First-principles data

formula, functional, electronic DOS in a window of about ±0.4 eV centered on the Fermi energy [states/eV per atom]
D019 WIr3, HISS, 0.405